With r²SCAN, we obtain for the (310) surface of zircon-type BVO a surface energy γ of 0.5 J/m^2.
Calculations on ZrIrSb (F-43m) with r²SCAN yield a minimum anti-site pair energy of 4.34 eV.
Calculations on orthorhombic Cu$_2$Mn$_5$NdO$_{12}$ (Immm) with r²SCAN yield a shear modulus G of 102 GPa and a Young's modulus of 266 GPa.
Calculations on the (102) surface of stannite-type CuGaSe$_4$Zn$_2$ with the study of adsorption in HSE06 (starting from r2SCAN's structures) yield an energy of adsorption of CO from the Heyd–Scuseria–Ernzerhof (HSE06) functional of -0.53 eV.
With r²SCAN, we obtain for cubic Al$_{16}$Hf$_6$Pd$_7$ (Fm-3m) a formation energy per atom of -0.8 eV/atom.
Calculations on Mg15TiSi8O32 (R-3m) with r2SCAN0 yield a calculated VBM–CBM gap of 3.7 eV.
Calculations on the (112) surface of D022 Ga$_3$Ta (slab: large) with RPBE yield a DFT (RPBE) adsorption energy for O* of -0.931 eV.
With RPBE, we obtain for the (210) surface of orthorhombic GeNiTi (Pnma) a DFT (RPBE) adsorption energy for C* of 2.21 eV.
Calculations on rhombohedral hafnium nitride iodide (HfNI) (R-3m) with optB86b-vdW yield a formation energy per atom of -1.5 eV/atom.
Calculations on YIr2P (Pnma) with r²SCAN yield a D$_{calc}$ of 12.81 g/cm³, an energy relative to competing phases of 177 meV per atom, a crystal binding energy relative to isolated atoms of 6.36 eV/atom and an electronic DOS g(E$_F$) of 0.71 per eV per atom.
Calculations on monoclinic ClGdO$_3$Ti (C2/m) with r2SCAN+U yield a calculated VBM–CBM gap of 3.9 eV.
Calculations on tetragonal GaHgInSe$_4$ (I-4) with r2SCAN+rVV10 yield a volume per atom of 27 A^3/atom.
Calculations on triclinic sodium stannite (Na$_2$SnO$_2$) (P-1) with r2SCAN+rVV10 yield a D$_{calc}$ of 4.15 g/cm³, an energy relative to competing phases of 53 meV per atom and a crystal binding energy relative to isolated atoms of 3.87 eV/atom.
Calculations on the (10-14) surface of rhombohedral B$_{36}$Sc$_{17}$V (R-3m) with r²SCAN yield a surface energy γ of 3.0 J/m^2.
Calculations on monoclinic GaGe$_3$Pd$_4$ (Cm) with r²SCAN yield a D$_{calc}$ of 9.03 g/cm³, an energy relative to competing phases of 106 meV per atom, a crystal binding energy relative to isolated atoms of 4.23 eV/atom and an electronic DOS g(E$_F$) of 0.32 per eV per atom.
With r²SCAN, we obtain for Zr3TiN4 (Pm-3m) a shear modulus G of 165 GPa and a Young's modulus of 409 GPa.